Computed values

## amorphous InGaZnO4, O atom (neighbours Zn at 1.95 Å (which has 5 O), In at 2.10 Å (6 O), In at 2.10 Å (5 O); H at 2.25 Å; 2.25 Å from the defect) at an O vacancy holding one H (charge -1; as H on metal; the missing O was bonded to 3 In and 1 Zn; nearest metals Zn at 1.6 Å, In at 1.9 Å, In at 2.4 Å, In at 2.4 Å and Ga at 3.5 Å)
r2SCAN ΔSCF results
remark: not checked against measurements; a learned potential made the glass; metals trap two of the electrons, and in HSE06 such forms are almost never as stable as charge +1; without the cell's charged background, about 0.2 eV higher per unit of positive charge
O 1s core-level binding energy shift relative to the O average in the defect-free film: -0.93 eV